Computed values

GGA-PBEsol predicts that the band of the scissor of SiH2 bonded to I and O (one mode per cell) at the reacting site after the step O-H* + SiH2I2 → O-SiH2I* + HI on amorphous SiO₂ with 4.1 OH/nm² (1.5 nm² cell) (remark: not checked against measurements; one small patch, and a learned potential made the glass; the product may have lower forms) has an infrared intensity per cell for polarization perpendicular to the surface of 22 km/mol.
GGA-PBEsol gives the band of the antisymmetric stretch of H bonded to B and Si (mixed with the symmetric stretch of H bonded to B and Si; one mode per cell) at the reacting site after the step B2H6(g) → BH3* + BH3(g) (at the two atoms of one dimer (bare Si and bare Ge)) on otherwise H-terminated Si(001)-2×1 (2.4 nm² cell) (remark: not checked against measurements; the product may have lower forms; rough, from few k-points) an infrared intensity per cell, sum of the two in-plane polarizations of 33 km/mol.